formula	symmetry	theory	remark	calculated band gap [eV]
Cu1 Mn5 O16 P4	P21, No. 4	HSE06	-	2.06
As1 Br1 Ra2	R-3m, No. 166	HSE06	-	1.76
As1 Br1 Gd2 I1	P3m1, No. 156	HSE06	-	0.00
I1 Na3 O4	Pmn21, No. 31	HSE06	-	3.23
AcRuIrGe2 (actinium ruthenium iridium germanide)	I-4m2, No. 119	HSE06	-	0.00
murchisite (Cr5S6)	P-31c, No. 163	HSE06	-	0.00
La2YAu intermetallic	P4mm, No. 99	r2SCAN	-	0.00
Zr5NiZn4 intermetallic	P4/mmm, No. 123	r2SCAN	-	0.00
La2V2N3	C2/m	HSE06	-	0.00
C16H15N3O6	P1, No. 1	HSE06	-	2.63
RaPbF6	R-3	HSE06	-	5.37
ZrFe4Zn8 intermetallic	I4/mmm, No. 139	r2SCAN	-	0.00
K3Ba2NpO6 (potassium barium neptunium oxide)	C2/m, No. 12	HSE06	-	3.09
K4LaTb3Se8 (potassium lanthanum terbium selenide)	R-3m, No. 166	HSE06	4f levels left out	2.74
Co2 P1 S3	P21, No. 4	r2SCAN	-	0.00
Ca1 O10 P2 Sn2	Fddd, No. 70	HSE06	-	4.44
RbMnScS3	Cmcm	HSE06	-	2.80
SnPO3F	P21/c	GW (G0W0@r2SCAN)	-	5.90
O1 S1 Sr1 Zn1	Pnma, No. 62	HSE06	-	3.80
Ba4Nd2Cd3Se10 (barium neodymium cadmium selenide)	Cmc21, No. 36	HSE06	4f levels left out	2.19
Ba4Fe3O10	I4/mmm	HSE06	-	0.00
Cs3PmSb2O6	P-3m1	r2SCAN	4f levels left out	3.27
BaLaZnRuO6	P1	HSE06	-	2.65
Mg2NiCu3 intermetallic	R-3m, No. 166	r2SCAN	-	0.00
MgPt3Zn2 intermetallic	Cmmm, No. 65	r2SCAN	-	0.00
CrThS3	Pnma	HSE06	-	2.00
KTlCoI4 (potassium thallium cobalt iodide)	P21/m, No. 11	r2SCAN+U+rVV10	-	2.46
AgCdCr4Se8	F-43m	r2SCAN	-	0.00
ordered Hg0.25Cd0.75S	P-43m, No. 215	HSE06	-	1.66
F1 Pt1 S4	P-1, No. 2	HSE06	-	2.63
Mn2VTe4	C2/m	r2SCAN	-	0.00
Li2CeScSe4 (lithium cerium scandium selenide)	P2/m, No. 10	r2SCAN	-	0.32